Calculated properties

We ran DFT (r2SCAN) on LaEu3Al8 in R3m and found that its DOS at EF is 0.52 per eV per atom.
We ran DFT (r2SCAN) on IrCu5 in C2/m and found that its mean atomic volume is 12.1 Å³/atom.
We ran r2SCAN+rVV10 on orthorhombic Ba2InGeSe5 in Cmc2_1, No. 36 and found that its Vzz(In) is 6.74 ×10²¹ V/m², its asymmetry parameter of the electric field gradient at In is 0.29, its abs(CQ) for In is 126 MHz, its maximum indium nuclear quadrupole resonance (NQR) frequency is 20.8 MHz, its Vzz(Ge) is -9.10 ×10²¹ V/m² and its asymmetry parameter of the electric field gradient at Ge is 0.06.
When tetragonal Ag3Zn in P4/mmm, No. 123 is calculated with DFT (r2SCAN), the R at λ = 450 nm is 71 %, the R at λ = 550 nm is 93 %, the R at λ = 633 nm is 94 % and the R at λ = 650 nm is 94 %.
When monoclinic BiPdScSe3 in P2_1/m, No. 11 is calculated with r2SCAN+rVV10, the electron occupation of the 4p subshell per selenium atom is 4.6 and the DOS-weighted average of E − E_VBM over occupied Se 4p states is -2.85 eV.
We ran r2SCAN+rVV10 on orthorhombic Ca3GeTe4 in Pmn2_1, No. 31 and found that its average Bader charge of Ca is 1.47 e, its average Bader charge of Ge is 0.49 e and its average Bader charge of Te is -1.22 e.
When monoclinic Sr5Rh2Zn5 in C2/m, No. 12 is calculated with DFT (r2SCAN), the ⟨V_Bader⟩(Sr) is 21.7 Å^3, the ⟨V_Bader⟩(Rh) is 29.7 Å^3 and the ⟨V_Bader⟩(Zn) is 31.5 Å^3.
We ran r2SCAN+U+rVV10 on monoclinic RbCuFe2Cl8 in C2/m, No. 12 and found that its mean atomic volume is 26.4 Å³/atom.
When trigonal Ba3In2SnBi6 in P-3m1, No. 164 is calculated with r2SCAN+rVV10, the Vzz(Bi) is 69.0 ×10²¹ V/m², the asymmetry parameter of the electric field gradient at Bi is 0.40, the abs(CQ) for Bi is 704 MHz and the maximum bismuth nuclear quadrupole resonance (NQR) frequency is 116 MHz.
When trigonal TlBaUBr6 in P-31c, No. 163 is calculated with r2SCAN+U, the calculated band gap is 2.38 eV.
When Ni9Zn2Sn in P4/mmm is calculated with DFT (r2SCAN), the electron occupation of the 3d subshell per nickel atom is 8.9, the nickel 3d band centre (filled states only, Fermi level at zero) is -1.86 eV, the electron occupation of the 3d subshell per zinc atom is 10, the zinc 3d band centre (filled states only, Fermi level at zero) is -7.21 eV, the electron occupation of the 5s subshell per tin atom is 1.5 and the tin 5s band centre (filled states only, Fermi level at zero) is -8.64 eV.
We ran r2SCAN+rVV10 on orthorhombic K3InP2 in Ibam, No. 72 and found that its DOS-weighted average of E − E_VBM over occupied P 3p states is -1.06 eV.
When Ca5Ga2P6 in Pbam is calculated with DFT (r2SCAN), the energy above hull (E_hull) is 0.0 meV per atom, the cohesive energy is 3.93 eV/atom and the ρ is 3.06 g cm⁻³.
We ran DFT (r2SCAN) on tetragonal La3AgZn2 in P4/mmm, No. 123 and found that its orbital-resolved DOS at EF for La 5d (eV⁻¹ per La atom) is 1.35, its orbital-resolved DOS at EF for La 4f (eV⁻¹ per La atom) is 0.11, its orbital-resolved DOS at EF for Ag 4d (eV⁻¹ per Ag atom) is 0.058 and its orbital-resolved DOS at EF for Zn 3d (eV⁻¹ per Zn atom) is 0.021.
When monoclinic VSbF5 in C2/c, No. 15 is calculated with r2SCAN+U, the electron occupation of the 2p subshell per fluorine atom is 5.6 and the DOS-weighted average of E − E_VBM over occupied F 2p states is -6.70 eV.
When tetragonal BaPt2In2 in I4/mmm, No. 139 is calculated with DFT (r2SCAN), the plasma frequency is 5.31 eV, the vF,rms is 6.86 ×10⁵ m/s, the ρ·λ is 12.7 ×10⁻¹⁶ Ω m², the smallest intraband plasma frequency is 4.52 eV, the largest intraband plasma frequency is 5.67 eV and the product of resistivity and electron mean free path along the most favourable axis is 10.7 ×10⁻¹⁶ Ω m².